1. Co3Ni2 (No. 139), on the lattice of Rh2Co3: MVS calculated electronic band gap 0.00 eV
2. scheelite-type BaWO4 (I41/a), -3.6% uniaxial strain along [001]: GW (G0W0@r2SCAN) calculated electronic band gap 7.16 eV
3. NPbTi2 (No. 166): HSE06 hybrid DFT calculated electronic band gap 0.00 eV
4. BiLuO6Sr2 (No. 12): HLE16 calculated electronic band gap 2.03 eV
5. ordered AgInSe1.25S0.75 (No. 1), +1% biaxial strain in the (001) plane: HSE06 hybrid DFT calculated electronic band gap 1.32 eV
6. C4Cl3CoO4Ge (R3): HISS calculated electronic band gap 5.39 eV
7. BaSnTi2O6 (Cm): HSEsol calculated electronic band gap 2.74 eV
8. AsHSrZn (No. 166): r2SCAN-L calculated electronic band gap 1.02 eV
9. Cr4S8Sn (No. 216), spins up-up-down-down: PBEsol+SOC calculated electronic band gap 0.00 eV
10. Bi2CN2O2 (No. 164): DFT-LDA calculated electronic band gap 1.83 eV
11. BaPb (No. 194): optPBE-vdW calculated electronic band gap 0.00 eV
12. AgLi5S4 (No. 12): HSE06 hybrid DFT calculated electronic band gap 0.77 eV